Relaxed structures from a DFT study of the aqueous cleavage of the B-O bond of B(OH)2-OSi(OH)3 (a cluster model of borosilicate glass) by HF; 2 further explicit waters

They can include metastable forms and fragments. Learned potentials proposed many of the starting structures.

The reactants' complex (1 B, 1 F, 10 H, 8 O and 1 Si atoms, singlet), relaxed in B3LYP-D4 in a continuum of water:
21
pbc="F F F"
O 2.147 -0.499 -0.897
Si 1.353 -1.093 0.393
O 2.509 -1.901 1.218
O 0.143 -2.107 0.003
O 0.753 0.092 1.349
B 0.393 1.402 1.449
O 0.211 2.154 0.309
O 0.195 1.992 2.667
F 0.615 0.033 -3.039
O -2.332 -1.049 -0.414
O -1.159 1.004 -1.784
H 1.641 -0.311 -1.72
H 2.283 -2.275 2.083
H -0.77 -1.752 -0.129
H -0.034 3.076 0.488
H 0.363 1.393 3.411
H -0.193 0.461 -2.507
H -2.961 -1.616 -0.89
H -2.796 -0.773 0.394
H -0.706 1.491 -1.054
H -1.655 0.278 -1.33

The products' complex (1 B, 1 F, 10 H, 8 O and 1 Si atoms, singlet), relaxed in B3LYP-D4 in a continuum of water:
21
pbc="F F F"
O -0.624 0.128 -2.005
Si 0.281 0.756 -0.812
O -0.357 2.193 -0.334
O 0.254 -0.123 0.563
O 1.798 0.933 -1.41
B -0.973 1.911 3.16
O -0.493 0.655 3.024
O -1.127 2.859 2.206
F -1.349 2.273 4.417
O -0.166 -2.512 -2.505
O 0.472 -2.732 0.201
H -0.474 -0.814 -2.268
H -0.306 2.962 -0.921
H 0.368 -1.118 0.493
H -0.222 0.392 2.108
H -0.851 2.602 1.295
H 2.499 1.234 -0.813
H 0.533 -2.705 -3.151
H -0.935 -3.023 -2.806
H 1.372 -3.073 0.324
H 0.299 -2.799 -0.766

An intermediate (1 B, 1 F, 10 H, 8 O and 1 Si atoms, singlet), relaxed in B3LYP-D4 in a continuum of water:
21
pbc="F F F"
O 0.018 -0.734 2.087
Si 0.654 0.641 1.483
O 1.704 1.111 2.646
O -0.507 1.797 1.235
O 1.359 0.471 0.05
B 1.294 -0.325 -1.142
O -0.204 -0.488 -1.599
O 1.835 -1.629 -0.945
F 1.885 0.382 -2.221
O -1.415 -2.094 0.144
O -1.531 1.724 -1.332
H -0.532 -1.28 1.48
H 2.152 1.965 2.548
H -1.075 2.051 1.979
H -0.704 -1.14 -1.028
H 1.849 -2.144 -1.764
H -0.73 0.384 -1.587
H -1.22 -3.041 0.051
H -2.384 -2.033 0.191
H -1.203 2.464 -1.867
H -1.246 1.92 -0.409

An intermediate (1 B, 1 F, 10 H, 8 O and 1 Si atoms, singlet), relaxed in B3LYP-D4 in a continuum of water:
21
pbc="F F F"
O 2.003 1.125 0.892
Si 1.329 1.167 -0.599
O 2.145 2.392 -1.307
O 1.595 -0.266 -1.4
O -0.254 1.39 -0.631
B -1.464 0.933 0.045
O -1.234 0.48 1.417
O -2.028 -0.191 -0.74
F -2.403 2.018 0.046
O -0.328 -2.011 -0.856
O 0.033 -1.87 1.665
H 1.673 0.461 1.517
H 1.911 2.65 -2.211
H 2.507 -0.587 -1.484
H -0.9 1.195 1.978
H -0.155 -2.123 0.154
H -2.864 -0.506 -0.364
H 0.466 -1.494 -1.182
H -1.115 -1.292 -0.868
H -0.468 -2.475 2.233
H -0.45 -0.996 1.696

An intermediate (1 B, 1 F, 10 H, 8 O and 1 Si atoms, singlet), relaxed in B3LYP-D4 in a continuum of water:
21
pbc="F F F"
O 1.068 -1.361 -1.364
Si 1.382 0.151 -0.898
O 2.868 0.162 -0.24
O 1.317 1.258 -2.091
O 0.266 0.61 0.279
B -1.294 0.953 -0.005
O -1.423 1.05 -1.419
O -2.089 -0.087 0.57
F -1.455 2.202 0.624
O -1.173 -2.456 -0.468
O 0.797 0.307 2.741
H 0.224 -1.812 -1.063
H 3.303 1.01 -0.064
H 0.4 1.483 -2.341
H -1.86 0.279 -1.806
H -1.772 -2.742 -1.175
H -2.068 -0.083 1.539
H -1.608 -1.666 -0.062
H 0.505 0.487 1.278
H 1.542 0.859 3.032
H 1.07 -0.605 2.934
